{"formula": "vanadium molybdenum sulfide VMoS4", "sg": "No. 6", "xc": "optB88-vdW", "formation energy [eV atom⁻¹]": -1.1}
{"formula": "intermetallic Mo3Rh", "sg": "No. 223", "xc": "LAK", "volume [Å^3/atom]": 16}
{"formula": "LiAg2SbS4", "sg": "No. 82", "case": "+1% uniaxial strain along [110], other dimensions held", "xc": "HSE06", "nearest-neighbor distance averaged over all atoms [Å]": 2.424, "shortest Sb–neighbor distance in the first coordination shell [Å]": 2.355, "maximum first-shell bond length around antimony [Å]": 2.356}
{"formula": "K2PdF3Cl", "sg": "No. 38", "xc": "PBEsol", "volume [Å^3/atom]": 20}
{"formula": "rubidium vanadium nitride RbVN2", "sg": "No. 227", "xc": "r2SCAN", "remark": "doubtful", "m_h* (harmonic average over directions) [mₑ]": 0.290}
{"formula": "Ga2GeS", "sg": "No. 122", "xc": "r2SCAN", "mass density [g/cm³]": 4.593, "nearest-neighbor distance averaged over all atoms [Å]": 2.420, "a [Å]": 5.582, "cell parameter along the c axis [Å]": 11.33, "average nearest-neighbor distance at the 4-coordinate Ga site [Å]": 2.429}
{"formula": "Rb2MgCdF6", "sg": "Fm-3m", "case": "+1.5% biaxial strain in the (001) plane", "xc": "optB88-vdW", "calculated minimum vertical band gap [eV]": 5.136}
{"formula": "ordered Sc0.25Ga0.25Al0.5N", "sg": "No. 111", "case": "-4.5% uniaxial strain along [001], other dimensions held", "xc": "r2SCAN", "nearest-neighbor distance averaged over all atoms [Å]": 1.909, "shortest Ga–neighbor distance in the first coordination shell [Å]": 1.945, "maximum first-shell bond length around gallium [Å]": 1.945}